{"compound": "β-Si3N4(0001) with 6.0 Cl and 6.0 NH per nm²", "system": "(dimethylamino)trimethylsilane adsorbed, 1.50 nm² cell, gas at 10 Pa", "method": "transition-state theory on ωB97M-V//r²SCAN+rVV10", "remark": "not checked against measurements", "base-10 logarithm of the equilibrium fractional coverage of the intact adsorbate at 250 °C, without reactions": -8.6}
{"compound": "methylated amorphous SiO2 (a model of SiOCH), with 2.8 Si-CH3 and 1.4 OH per nm²", "system": "TiBr4 adsorbed on a full inhibitor layer of (dimethylamino)trimethylsilane (bound by SiMe3(NMe2) + H* → SiC3H9* + C2H7N; 0.7 per nm²), 1.45 nm² cell, gas at 10 Pa", "method": "transition-state theory on optB88-vdW//r²SCAN+rVV10", "remark": "not checked against measurements; one patch of a glass that a learned potential made; the slab may have a lower form; with estimated vibrations", "base-10 logarithm of the equilibrium fractional coverage of the intact adsorbate at 400 °C, without reactions": -8.7}
{"compound": "hydroxylated m-ZrO₂(-111) surface (4.5 bridging OH/nm²)", "system": "HfCl4 adsorbed on a full inhibitor layer of bis(dimethylamino)dimethylsilane (bound by SiMe2(NMe2)2 + H* → SiC4H12N* + C2H7N; 2.3 per nm²), 1.33 nm² supercell, gas pressure 10 Pa", "method": "transition-state theory on r²SCAN+rVV10", "remark": "not checked against measurements; the reference layer relaxed to a lower form; with estimated vibrations", "base-10 logarithm of the equilibrium fractional coverage of the intact adsorbate at 250 °C, without reactions": -9.9}
{"compound": "clean tungsten (110) surface", "system": "Si2Cl6 adsorbed on a full inhibitor layer of butanethiol (bound by BuSH → C4H9* + S* + ½ H2; 2.7 per nm²), less one molecule per cell,, 1.48 nm² supercell, gas pressure 10 Pa", "method": "transition-state theory on rev-vdW-DF2//r²SCAN+rVV10", "remark": "not checked against measurements; with estimated vibrations", "base-10 logarithm of the equilibrium fractional coverage of the intact adsorbate at 400 °C, without reactions": -10.3}
{"compound": "amorphous WO₃, OH coverage 4.1 nm⁻² (native WOx model)", "system": "HfCl4 adsorbed on a full inhibitor layer of (dimethylamino)trimethylsilane (bound by SiMe3(NMe2) + H* → SiC3H9* + C2H7N; 2.7 per nm²), less one molecule per cell,, 1.46 nm² supercell, gas pressure 10 Pa", "method": "transition-state theory on optB88-vdW//r²SCAN+rVV10", "remark": "not checked against measurements; one patch of a glass that a learned potential made; with estimated vibrations", "base-10 logarithm of the equilibrium fractional coverage of the intact adsorbate at 250 °C, without reactions": -2.5}
{"compound": "OH-covered m-HfO₂(-111) (terminal hydroxyls: 2.3 nm⁻², bridging hydroxyls: 2.3 nm⁻²)", "system": "MoO2Cl2 adsorbed, 1.31 nm² supercell, gas pressure 10 Pa", "method": "transition-state theory on r²SCAN+rVV10", "remark": "not checked against measurements", "base-10 logarithm of the equilibrium fractional coverage of the intact adsorbate at 250 °C, without reactions": 0.0}
{"compound": "disordered RuO2 layer on Ru(0001), with 3.8 OH per nm² (a model of ruthenium's native oxide)", "system": "bis(dimethylamino)dimethylsilane adsorbed, 1.57 nm² cell, gas at 10 Pa", "method": "transition-state theory on optB88-vdW//r²SCAN+rVV10", "remark": "not checked against measurements; includes a change of the surface's moments; includes a rearrangement of the surface; its electronic state is in doubt; one patch of a glass that a learned potential made", "base-10 logarithm of the equilibrium fractional coverage of the intact adsorbate at 250 °C, without reactions": -2.2}
{"compound": "non-crystalline Al₂O₃ with 7.2 surface OH groups per square nanometer", "system": "MoO2Cl2 adsorbed on a full inhibitor layer of 1,2-ethanedithiol (bound by ethanedithiol + OH* → C2H5S2* + H2O; 2.7 per nm²), less one molecule per cell,, 1.11 nm² supercell, gas pressure 10 Pa", "method": "transition-state theory on HSE06-D3(BJ)//r²SCAN+rVV10", "remark": "not checked against measurements; one patch of a glass that a learned potential made; the slab has a lower form; with estimated vibrations", "base-10 logarithm of the equilibrium fractional coverage of the intact adsorbate at 400 °C, without reactions": -2.4}
{"compound": "clean ruthenium (0001) surface", "system": "bis(cyclopentadienyl)dimethylhafnium adsorbed on a full inhibitor layer of pyridine (bound by pyridine → pyridine*; 2.5 per nm²), less one molecule per cell,, 1.57 nm² supercell, gas pressure 10 Pa", "method": "transition-state theory on optB88-vdW//r²SCAN+rVV10", "remark": "not checked against measurements; with estimated vibrations", "base-10 logarithm of the equilibrium fractional coverage of the intact adsorbate at 250 °C, without reactions": -1.9}
{"compound": "bare TiN(100)", "system": "(dimethylamino)trimethylsilane adsorbed, 1.16 nm² cell, gas at 10 Pa", "method": "transition-state theory on r²SCAN+rVV10", "remark": "not checked against measurements", "base-10 logarithm of the equilibrium fractional coverage of the intact adsorbate at 250 °C, without reactions": -4.3}
{"compound": "silicon (100) surface, 2×1 dimer reconstruction, with one hydrogen atom on each dimer atom", "system": "SiCl4 adsorbed, 1.18 nm² supercell, gas pressure 10 Pa", "method": "transition-state theory on optB88-vdW//r²SCAN+rVV10", "remark": "not checked against measurements", "base-10 logarithm of the equilibrium fractional coverage of the intact adsorbate at 250 °C, without reactions": -8.4}
{"compound": "Cu₂O(100) slab with 5.6 bridge-bonded OH per nm² (native Cu oxide model)", "system": "MoCl5 adsorbed on a full inhibitor layer of ethanol (bound by EtOH + OH* → C2H5O* + H2O; 5.6 per nm²), less one molecule per cell,, 1.43 nm² supercell, gas pressure 10 Pa", "method": "transition-state theory on optB88-vdW//r²SCAN+rVV10", "remark": "not checked against measurements; with estimated vibrations", "base-10 logarithm of the equilibrium fractional coverage of the intact adsorbate at 400 °C, without reactions": -3.1}
{"compound": "clean molybdenum (110) surface", "system": "H2O adsorbed on a full inhibitor layer of butylphosphonic acid (bound by BuPO3H2 → PC4H10O3* + ½ H2; 5.9 per nm²), 1.54 nm² supercell, gas pressure 10 Pa", "method": "transition-state theory on r²SCAN+rVV10", "remark": "this method missed its lab check on layers' densities and losses; includes a rearrangement of the surface", "base-10 logarithm of the equilibrium fractional coverage of the intact adsorbate at 250 °C, without reactions": -8.1}
{"compound": "non-crystalline Ta₂O₅ with 4.7 surface OH groups per square nanometer", "system": "bis(ethylcyclopentadienyl)ruthenium adsorbed on a full inhibitor layer of aniline (bound by aniline + OH* → C6H6N* + H2O; 3.9 per nm²), less one molecule per cell,, 1.27 nm² supercell, gas pressure 10 Pa", "method": "transition-state theory on HSE06-D3(BJ)//r²SCAN+rVV10", "remark": "not checked against measurements; crowded by its periodic images; one patch of a glass that a learned potential made; the slab has a lower form; with estimated vibrations", "base-10 logarithm of the equilibrium fractional coverage of the intact adsorbate at 250 °C, without reactions": -7.5}
{"compound": "clean copper (111) surface", "system": "dichlorobis(cyclopentadienyl)hafnium adsorbed on a full inhibitor layer of acetylacetone (enol) (bound by Hacac → C5H7O2* + ½ H2; 2.7 per nm²), less one molecule per cell,, 1.48 nm² supercell, gas pressure 10 Pa", "method": "transition-state theory on rev-vdW-DF2//r²SCAN+rVV10", "remark": "not checked against measurements; the inhibitors move aside, over an unknown barrier; with estimated vibrations", "base-10 logarithm of the equilibrium fractional coverage of the intact adsorbate at 250 °C, without reactions": -6.6}
{"compound": "Cl-terminated Si₀.₅Ge₀.₅(100)-(2×1) (one Cl per dimer atom)", "system": "SiHCl3 adsorbed, 1.22 nm² supercell, gas pressure 10 Pa", "method": "transition-state theory on rev-vdW-DF2//r²SCAN+rVV10", "remark": "not checked against measurements; one random arrangement of the alloy", "base-10 logarithm of the equilibrium fractional coverage of the intact adsorbate at 250 °C, without reactions": -10.3}
{"compound": "non-crystalline TiO₂ with 4.1 surface OH groups per square nanometer", "system": "tricarbonyl(1,3-cyclohexadiene)ruthenium adsorbed, 1.46 nm² supercell, gas pressure 10 Pa", "method": "transition-state theory on ωB97M-V//r²SCAN+rVV10", "remark": "not checked against measurements; one patch of a glass that a learned potential made", "base-10 logarithm of the equilibrium fractional coverage of the intact adsorbate at 250 °C, without reactions": -5.7}
{"compound": "clean C54-TiSi₂(001) surface", "system": "MoCl5 adsorbed on a full inhibitor layer of pyridine (bound by pyridine → C5H4N* + H*; 3.8 per nm²), less one molecule per cell,, 1.57 nm² supercell, gas pressure 10 Pa", "method": "transition-state theory on optB88-vdW//r²SCAN+rVV10", "remark": "not checked against measurements; the slab has a lower form; with estimated vibrations", "base-10 logarithm of the equilibrium fractional coverage of the intact adsorbate at 400 °C, without reactions": 0.0}